Calculated properties

1. PbCdNa2 (F-43m): DFT (PBE) net spin moment 0.00 μB per atom
2. rutile-type VF2, transition: Néel: r²SCAN+U fit to orders Curie-Weiss temperature from energy mapping -21 K [lab value: Curie-Weiss temperature = -90 K (rutile, magnetic susceptibility)]
3. Au3IBr (Cmcm): DFT (r2SCAN) crystallographic density Dx 8.71 g/cm^3, energy relative to the most stable decomposition products 40 meV/atom, cohesive energy 2.63 eV atom⁻¹
4. Ba2AgNbO6 (Fm-3m): DFT (r2SCAN) maximum local magnetic moment 0.63 μ_B, μ_0M_s 0.00 T, energy of the lowest non-ferromagnetic order relative to the ferromagnetic state -104.8 meV per magnetic atom